Calculated properties

Calculations on a surface Pt atom (bonded to 9 Pt, and to Cl of the adsorbate; level with the adsorbate-free surface's top heavy atom; one of 5 alike) beside the adsorbed product of the step MoOCl4 → MoOCl3* + Cl* on bare Pt(111) (coverage 0.94 per nm²) with PBEsol ΔSCF on r2SCAN+rVV10 geometries (remark: its lab check passed, but had no case like this; the program warned about the relaxation's electronic state; the product may have lower forms) yield a core-level Pt 4f7/2 binding energy (from the Fermi level, calibrated to one measured line) of 70.94 eV and a core-level Pt 4f7/2 binding-energy shift (relative to the substrate's own line) of -0.12 eV.